Simulation summary

compound & space group & functional & result \\
\hline
TaCoNiRh & Pmmm & r2SCAN & N(E_F) with SOC 0.28 per eV per atom; E_coh (SOC) 5.86 eV atom⁻¹ \\
Pd5CaSi2 & Immm & r2SCAN & modulus of rigidity 50.5 GPa; Young's modulus 134 GPa; Poisson coefficient 0.33; mass density 7.86 g/cm^3; bulk modulus of elasticity 125 GPa; A^U 0.58 \\
Rb2BiI5O15 & Aem2 & r2SCAN & I 5p orbital occupancy per atom 2.2; barycentre of the filled part of the I 5p band referenced to the valence band edge E_v -4.96 eV; O 2p orbital occupancy per atom 5.0; barycentre of the filled part of the O 2p band referenced to the valence band edge E_v -2.23 eV \\
SnIn2SrO6 & R-3 & r2SCAN & formation enthalpy -2.10 eV atom⁻¹ \\